| compound | space group | case | theory | remark | result |
|---|---|---|---|---|---|
| L12 NbCo3 | Pm-3m | +0.8% uniaxial strain along [001] | WC | - | density of states within about 0.2 eV of the Fermi level 0.989 states/eV per atom; mean Fermi velocity 2.605 10⁵ m/s |
| Hf6VSb2 | P-62m, hexagonal | pressure: 6 GPa | r2SCAN meta-GGA | - | density of states within about 0.2 eV of the Fermi level 0.689 states/eV per atom |
| HfSn2Te6 | C2/m, monoclinic | - | r²SCAN+D3(BJ) | doubtful | density of states within about 0.2 eV of the Fermi level 0.417 states/eV per atom |
| LaRu2Ga | Cmcm, orthorhombic | - | DFT (PBEsol) | - | density of states within about 0.2 eV of the Fermi level 0.782 states/eV per atom |
| CaSc2Pt3 | P4/mmm | - | HSE06 hybrid DFT | - | density of states within about 0.2 eV of the Fermi level 0.409 states/eV per atom |
| Ba2CuH6 | I4/mmm, tetragonal | - | OFR2 | - | density of states within about 0.2 eV of the Fermi level 0.154 states/eV per atom |
| MgNbPt2 | P4/mmm | - | SCAN+rVV10 | - | density of states within about 0.2 eV of the Fermi level 0.325 states/eV per atom |
| MoPd3Si5 | P3m1, trigonal | - | DFT-LDA | - | density of states within about 0.2 eV of the Fermi level 0.486 states/eV per atom |
| ZrMnGe | I4/mmm, tetragonal | ε_[001] = +1.5%, uniaxial | DFT (PBEsol) | - | density of states within about 0.2 eV of the Fermi level 0.728 states/eV per atom; spin polarisation near the Fermi level 25.28 %; largest spin moment on one atom 1.974 μB; magnetocrystalline anisotropy (positive for an easy axis) 0.119 meV/atom; magnetocrystalline anisotropy per volume (positive for an easy axis) 1.191 MJ/m³; orbital moment of the most magnetic element 0.014 μB |
| hexagonal Sb2Te | - | - | r²SCAN-L | - | density of states within about 0.2 eV of the Fermi level 0.072 states/eV per atom |
| Ta3TiC2Pb2 | P3m1, trigonal | in the Ta3TiC2Ge2 lattice | rev-vdW-DF2 | - | density of states within about 0.2 eV of the Fermi level 0.368 states/eV per atom |
| CsZn4Sb2As | P4/mmm, tetragonal | - | DFT (PBEsol) | - | density of states within about 0.2 eV of the Fermi level 0.146 states/eV per atom; shear modulus (Hill average) 13.17 GPa; Young's modulus (Hill average) 34.56 GPa; elastic constant C11 52.52 GPa; elastic constant C12 28.35 GPa; elastic constant C13 21.48 GPa |
| PtAgNi2Al4 | Amm2 | on the lattice of PtCoNi2Al4 | r2SCAN meta-GGA | - | density of states within about 0.2 eV of the Fermi level 0.273 states/eV per atom |
| Ta3Co5 | Cmmm | at 4 GPa | HSE06 hybrid DFT | - | density of states within about 0.2 eV of the Fermi level 0.338 states/eV per atom |
| C3Ge3Si2 | R3m, rhombohedral | - | vdW-DF | - | density of states within about 0.2 eV of the Fermi level 0.177 states/eV per atom |
| NiCo4Ge2 | R-3m | +1.5% biaxial strain in the (0001) plane, other dimensions held | r2SCAN meta-GGA | doubtful | density of states within about 0.2 eV of the Fermi level 0.689 states/eV per atom; spin polarisation near the Fermi level -24.73 %; largest spin moment on one atom 1.456 μB; energy relative to the unstrained cell 3.458 meV/atom; mean in-plane stress, positive in tension 3.547 GPa |
| In2Bi | Fm-3m, cubic | - | DFT (PBEsol) | - | density of states within about 0.2 eV of the Fermi level 0.714 states/eV per atom |
| Au5Zn3 | P4/mmm, tetragonal | - | DFT-LDA | - | density of states within about 0.2 eV of the Fermi level 0.234 states/eV per atom |
| Zr4RuSi4 | C2/m, monoclinic | [010], [001] shear strain component = +2.4% | DFT (PBEsol) | - | density of states within about 0.2 eV of the Fermi level 0.482 states/eV per atom; energy relative to the unstrained cell 4.606 meV/atom; shear stress 3.655 GPa |
| ZrRu7 | Fm-3m, cubic | - | OFR2 | - | density of states within about 0.2 eV of the Fermi level 0.993 states/eV per atom |
| Sc4PtCu2Ga | R-3m, rhombohedral | - | TM | - | density of states within about 0.2 eV of the Fermi level 0.714 states/eV per atom |
| CaNi2As2 | P4/nmm, tetragonal | - | HSE06 hybrid DFT | doubtful | density of states within about 0.2 eV of the Fermi level 0.392 states/eV per atom |
| Mn6BSi2 | P-62m | no spin | DFT (PBEsol) | - | density of states within about 0.2 eV of the Fermi level 1.581 states/eV per atom; energy relative to the ferromagnetic start 84.45 meV per Mn atom |
| MnCu4ZnAlGa | P4/mmm, tetragonal | in the MnCu4ZnInGa lattice | r2SCAN meta-GGA | - | density of states within about 0.2 eV of the Fermi level 0.312 states/eV per atom; spin polarisation near the Fermi level -19.30 %; largest spin moment on one atom 3.881 μB |